Simulation summary

r²SCAN run on La8PdSn2 (space group C2/m, #12), (001) surface plane, 6.4 Å slab finished: density of states within about 0.2 eV of the Fermi level = 1.052 states/eV per atom
HISS run on CoIn2 (space group Fddd, #70), (100) surface plane, 6.4 Å slab (remark: doubtful) finished: density of states within about 0.2 eV of the Fermi level = 0.317 states/eV per atom, spin polarisation near the Fermi level = 4.81 %
HISS run on YNi4GaAl2 (space group R-3m), (11-20) surface, 4.0 Å film finished: density of states within about 0.2 eV of the Fermi level = 0.540 states/eV per atom
GGA-PBEsol run on Al7In6 (space group R-3m, #166), (10-11) surface plane, 9.5 Å slab finished: density of states within about 0.2 eV of the Fermi level = 0.432 states/eV per atom
HSE run on Zr5CN4 (space group Immm) finished: density of states within about 0.2 eV of the Fermi level = 0.276 states/eV per atom
HISS run on Al4NbNi2Ru3 (space group Amm2, #38) finished: density of states within about 0.2 eV of the Fermi level = 0.287 states/eV per atom
r2SCAN+D3(BJ) run on Nb2O6Y (space group C2/m, #12), (010) surface plane, 5.7 Å slab finished: density of states within about 0.2 eV of the Fermi level = 0.264 states/eV per atom
TM run on Hf3RhS6 (space group R-3, #148), (11-20) surface plane, 12.1 Å slab finished: density of states within about 0.2 eV of the Fermi level = 0.327 states/eV per atom